gaseous Si(CH2SiMe3)F3, name: trifluoro(trimethylsilylmethyl)silane by ωB97M-V without VV10//ωB97X-D3(BJ) -> dipole moment 2.89 D
Mo(OH)* + H* → Mo* + H$_2$O* step on the Si-terminated (110) facet of Mo$_5$Si$_3$ by rev-vdW-DF2 (remark: this method missed its lab check; probably too high; only an estimate, as no saddle converged) -> activation barrier from the separately adsorbed reactants 1.93 eV
wurtzite GaN doped with 16.7% Y on the cation sites, zero stress, single Ga$_{40}$Y$_8$N$_{48}$ SQS, homogeneous polarization switching via the nonpolar h-BN-like phase by DFT-r2SCAN -> spontaneous polarization (half the charge switched along c) 120.0 μC/cm²
reaction GeH(NH$_2$)(g) + e⁻ → GeH⁺(g) + NH$_2$⁻(g) + e⁻ by PBE0-D3(BJ)//ωB97X-D3(BJ) (remark: not checked against measurements) -> thermochemical threshold energy at 0 K 10.99 eV
one lithium atom on an unsupported 1T-phase TiS$_2$ monolayer with one sulfur vacancy on the upper side by rev-vdW-DF2 on r2SCAN+rVV10 geometries (remark: the same calculation in r2SCAN+rVV10 missed its lab check) -> binding energy (at its deepest site, against the free atom, positive if bound) 3.31 eV, energy relative to the free atom (at the transition state for passing through) -1.20 eV, energy relative to an adatom on the pristine sheet (at its deepest site) 0.09 eV, energy relative to an adatom on the pristine sheet (at the transition state for passing through) 2.19 eV
TS3 of the aqueous Si(NHSiH$_3$)$_3$-NH$_2$ + OH⁻ reaction (Si–N cleavage, cluster model of SiN_x), 3 further explicit waters, etchant at 1 mol/L, associative path; at this point: Si-N breaks and H transfer by ωB97M-V/SMD//B3LYP-D4 -> Si-N Wiberg bond order (bond to the leaving group) 0.30, intrinsic atomic orbital charge on the central Si 1.71 e, intrinsic atomic orbital charge on the leaving N -0.77 e
an isolated pair of neutral P and Nb atoms, lowest electronic state found, the interaction energy over the bare nuclei's repulsion by scalar-relativistic r2SCAN (remark: not checked against measurements) -> screening function (0.5 Å apart) 0.0662, screening function (0.6 Å apart) 0.0451, screening function (0.7 Å apart) 0.0325, screening function (0.8 Å apart) 0.0239, screening function (0.9 Å apart) 0.0175, screening function (1 Å apart) 0.0125
borophosphosilicate glass (Si$_{28}$B$_6$P$_4$O$_{75}$, B:P:Si = 3:2:14), one NH3 molecule, in the ring of 9 Si, 1 P and 10 O forming one cell's limiting constriction, whose centre lies 2.12 Å from the nearest atom of the undistorted network, shortest contact 1.93 Å for H···O by r2SCAN+rVV10 (remark: the glass is a bond-switching model; a lower path may be missing) -> length of the hop over the barrier 3.4 Å, largest net move of an atom of the glass in the hop over the barrier 0.8 Å, barrier of that single hop from its shallower side (at coarser settings) 0.80 eV, barrier of that single hop from its deeper side (at coarser settings) 0.85 eV
monoclinic HfO$_2$, iridium at the hafnium position, total magnetization (μB): 1 for q = -4, 0 for q = -5, metastable minimum for q = -4 by DFT-r2SCAN (remark: it has rearranged away from the named sites; one charge is never the lowest (negative U)) -> mass-weighted displacement ΔQ between the charge states (-4/-5) 5.99 amu^½ Å, largest displacement of an atom between the charge states (-4/-5) 0.53 Å
wurtzite polymorph of AlN with 2.08 vacancies per 100 cation sites charge-balanced by 2.08 vacancies per 100 N sites, σ = 0, Al$_{47}$N$_{47}$ cell, lowest unconstrained +P → −P path found for 48 f.u. by DFT-r2SCAN (remark: not checked against measurements) -> switching barrier 72.1 meV per formula unit
amorphous Ta$_2$O$_5$ with 4.7×10¹⁴ OH/cm², reaction O-[C3H9Si]* + MoO2Cl2 → O-MoOCl2(O[C3H9Si])* at a full inhibitor layer of (dimethylamino)trimethylsilane (bound by SiMe3(NMe2) + H* → SiC3H9* + C2H7N; 3.9 per nm²), 1.27 nm² supercell, gas pressure 10 Pa by transition-state theory on ωB97M-V//r2SCAN+rVV10 (remark: not checked against measurements; one patch of a glass that a learned potential made; the slab has a lower form; with estimated vibrations) -> Arrhenius activation energy of the reaction from the adsorbed state (400 °C) 2.22 eV, log10 of the rate constant of the reaction from the adsorbed state in s⁻¹ (400 °C) -5.8, log10 of the reverse rate constant in s⁻¹ (400 °C) 1.5, log10 of the forward rate per site in s⁻¹, ignoring the reverse reaction (400 °C) -15.9
zinc-blende GeSi in F-43m, P on Ge's site, ordered model, charge +1, no free-carrier scattering, 1e20 defects/cm³ by HSE06 (partly with r2SCAN force constants) + T-matrix and Boltzmann transport (remark: the same calculation in r2SCAN missed its lab check on dopants that give free carriers; the real, disordered material conducts heat much less well) -> mean phonon-defect scattering rate (0.5 THz) 0.0034 ns⁻¹, mean phonon-defect scattering rate (1 THz) 0.056 ns⁻¹, mean phonon-defect scattering rate (1.5 THz) 0.30 ns⁻¹, mean phonon-defect scattering rate (2 THz) 1.1 ns⁻¹, mean phonon-defect scattering rate (3 THz) 15 ns⁻¹, mean phonon-defect scattering rate (4 THz) 54 ns⁻¹
the (11-21) twin boundary in WC-type TaN by RPBE (remark: not checked against measurements) -> grain boundary energy 2.174 J/m²
zircon-type HfSiO$_4$, boron in an interstitial position, in the energetically most favorable arrangement on its migration route by DFT-HSE06 (remark: not checked against measurements) -> lowest principal value of the elastic dipole (positive if it expands the crystal) (charge +3, Fermi level at the valence band top) 3.0 eV, middle principal value of the elastic dipole (positive if it expands the crystal) (charge +3, Fermi level at the valence band top) 8.2 eV, highest principal value of the elastic dipole (positive if it expands the crystal) (charge +3, Fermi level at the valence band top) 13.7 eV
reactant complex of the gas-phase protolysis Rh(acac)(cod) + CH3OH → Rh(CH3O)(cod) + Hacac, singlet; Hacac: acetylacetone (enol), acac: acetylacetonate, cod: 1,5-cyclooctadiene by ωB97X-D3(BJ) -> H-O distance (bond that the reaction forms) 1.95 Å, H-O Mayer bond order (bond that the reaction forms) 0.04
saddle point of the gas-phase Al(CH$_3$)$_3$ + Si(OH)(OSiH$_3$)$_3$ → Al(CH$_3$)$_2$(OH) + Si(CH$_3$)(OSiH$_3$)$_3$ reaction, singlet path; second reactant: a molecular model of a lone silanol; surface modeled: silica by ωB97X-D3(BJ) -> Al-C distance (breaking bond) 2.42 Å, Al-C Mayer bond order (breaking bond) 0.26, Si-O distance (breaking bond) 1.89 Å, Si-O Mayer bond order (breaking bond) 0.69, Al-O distance (forming bond) 1.78 Å, Al-O Mayer bond order (forming bond) 0.76
zinc-blende InP in F-43m, vacancy of In, net spin 1 μB at charge 0 and 2 μB at charge -1, in a metastable form at charge 0 by DD-r2SCAN (remark: the same atoms are lower as another defect; may be a broken-symmetry spin state; the spin is unsure; from an extrapolated curve; such values missed their lab check) -> relaxation energy (charge 0, from the geometry of charge -1) 0.32 eV, Huang Rhys factor (charge 0, from the geometry of charge -1) 27
SiGe (F-43m) with Sb on 3.12% of the Ge sites (7.3×10²⁰ cm⁻³), ordered alloy, periodic array of neutral dopants, at the undoped r2SCAN lattice, no spin-orbit coupling by DFT-r2SCAN (remark: not checked against measurements) -> energy of the conduction valley at L relative to the band edge (undoped host) 0.421 eV, change on doping in the energy of the conduction valley at L relative to the band edge 0.013 eV
gas-phase conversion of Rh(CH$_2$CHCH$_2$)$_3$ to Rh(CH$_2$CHCH$_2$)$_2$Cl via protonolysis by HCl with release of CH$_3$CHCH$_2$ by transition-state theory with Eckart tunneling on r2SCAN-D4//ωB97X-D3(BJ) (remark: the same calculation in ωB97M-V missed its lab check on rates) -> log10 of the rate constant in cm³ molecule⁻¹ s⁻¹ (100 °C, high-pressure limit) -16.3, log10 of the rate constant in cm³ molecule⁻¹ s⁻¹ (200 °C, high-pressure limit) -15.7, log10 of the rate constant in cm³ molecule⁻¹ s⁻¹ (300 °C, high-pressure limit) -15.4, log10 of the rate constant in cm³ molecule⁻¹ s⁻¹ (400 °C, high-pressure limit) -15.1
substitutional Al on Ru sites at the RuAl(110)/3C-SiC(111) interface (Si-terminated SiC), 1.64 nm² per antisite atom, 13:20 surface unit cells, rotation angle 16.1°, misfit strains of 0.8% and -1.3% taken up by SiC by DFT-r2SCAN (remark: not checked against measurements; an idealized interface, with no sites tried inside the SiC; the host has moments that may be an artifact) -> free-surface segregation energy from a substitutional site in bulk RuAl (negative if bound) (antisite atom on the RuAl fracture surface) -1.12 eV
attack of aqueous F⁻, accompanied by NH$_4$⁺, that breaks the Si–Si bond of the Si cluster model Si(SiH$_3$)F$_2$-SiH$_3$, 3 additional explicit water molecules, 1 M preassociated etchant, associative pathway by DLPNO-CCSD(T)/CBS//B3LYP-D4 plus ωB97M-V/SMD solvation (remark: this method missed its lab check) -> Gibbs energy of the reactant complex relative to the separated reactants (25 °C) 30.4 kJ/mol, Gibbs energy of the first intermediate relative to the separated reactants (adduct, 25 °C) -4.7 kJ/mol, Gibbs energy of the second transition state relative to the separated reactants (Si-O forms and Si-Si breaks, 25 °C) 58.8 kJ/mol, Gibbs energy of the second intermediate relative to the separated reactants (with the bond broken and a new group on the center, 25 °C) 55.5 kJ/mol, Gibbs energy of the product complex relative to the separated reactants (25 °C) -123.6 kJ/mol
polar orthorhombic (Pca21) ZrO2 with Lu on 6.25% of the cation sites and compensating vacancies on 1.56% of the O sites, (001) film at 0% biaxial strain, one quasi-random Zr30Lu2O63 cell, single domain, axis 1 the long one and 3 along the polarization as counted from fluorite by r2SCAN+rVV10 (remark: not checked against measurements) -> piezoelectric constant e33 -1.43 C/m², piezoelectric constant e31 -1.25 C/m², piezoelectric constant e32 -1.71 C/m², piezoelectric constant e15 -0.18 C/m², piezoelectric constant e24 0.71 C/m²
P21/c monoclinic phase of HfO$_2$ with Al dopants at 18.8% of cation sites and charge-neutralizing O vacancies at 4.69% of sites, zero pressure, one Hf$_{26}$Al$_6$O$_{61}$ SQS by DFT-PBEsol (remark: not checked against measurements) -> mean optical permittivity 4.61
polar orthorhombic (Pca21) Hf0.5Zr0.5O2 with Gd on 6.25% of the cation sites and compensating vacancies on 1.56% of the O sites, clamped to the polar phase's (001) plane at +3% biaxial strain, in its own lowest orientation, one quasi-random Hf15Zr15Gd2O63 cell by r2SCAN+rVV10 -> effective coordination number of Gd 6.3, mean bond length of Gd 2.313 Å, effective coordination number of Hf 6.5, mean bond length of Hf 2.139 Å, effective coordination number of Zr 6.3, mean bond length of Zr 2.147 Å
Ta4N5 in I4/m, interstitial Ag by DFT-r2SCAN (remark: not checked against measurements) -> solution energy (against bulk Ag) 4.45 eV
Nb_Zr in free-standing monolayer β-ZrNCl by r2SCAN+rVV10 (remark: depends on the cell's size; not checked against measurements) -> formation energy when neutral (from bcc Nb and hcp Zr) 2.57 eV
rhombohedral Sb$_2$Te$_3$ in R$\bar{3}$m, No. 166, titanium at the antimony position by r2SCAN+rVV10 with HSE06 band edges (remark: an unsure finite-size correction; this method missed its lab check on levels) -> zero phonon line (hole capture at charge 0) 0.22 eV, relaxation energy (hole capture at charge 0) 0.10 eV
gas-phase reaction SbCl2(NHMe) → SbCl2 + NHMe by a collision-limit estimate on ωB97M-V//PBE0-D3(BJ) (remark: not checked against measurements) -> log10 of an upper bound on the high-pressure rate constant in s⁻¹ (200 °C) -9.4, log10 of an upper bound on the high-pressure rate constant in s⁻¹ (300 °C) -4.5, log10 of an upper bound on the high-pressure rate constant in s⁻¹ (400 °C) -1.1
a-InGaZnO (In:Ga:Zn = 1:1:4), O atom (bonded to 1 In, 1 Ga and 1 Zn; 3.24 Å from the defect) at an O vacancy holding two H (charge +2; as one H on metal and a hydroxyl; the missing O was bonded to 2 Ga and 1 Zn; nearest metals Ga at 1.8 Å, Zn at 1.9 Å, Ga at 2.0 Å, Ga at 3.2 Å and Ga at 3.4 Å) by HSE06 on r2SCAN geometries (remark: such values missed their lab check; a learned potential made the glass) -> quadrupole coupling C_Q of ¹⁷O 5.55 MHz
gas-phase ion-pair formation e⁻ + Hdmae → dmae⁺ (rearranged) + H⁻ + e⁻, parent molecule: 2-dimethylaminoethanol, dmae: 2-dimethylaminoethoxyl radical by r2SCAN-D4//ωB97X-D3(BJ) (remark: not checked against measurements) -> thermochemical threshold energy at 0 K 8.56 eV
butanal adsorbed on bare Ru(0001), molecular adsorption, coverage 0.99 nm⁻² by r2SCAN+rVV10 -> deformation energy of the surface 0.15 eV, deformation energy of the adsorbate 1.86 eV, interaction energy of the deformed adsorbate and surface -3.67 eV, nonlocal dispersion term of the adsorption energy -0.54 eV
gas-phase reaction SiH3CH2CHCH2 → SiH3CHCHCH2 + H by optB88-vdW//PBE0-D3(BJ) (remark: not checked against measurements) -> reaction enthalpy at 298 K 343.7 kJ/mol